First-principles data

- MoN₂Nb (space group P3̄1m): DFT-LDA (remark: doubtful: it includes the strain energy of another functional's geometry) mixing enthalpy with respect to P63/mmc MoN and P63/mmc NbN -15.28 meV atom⁻¹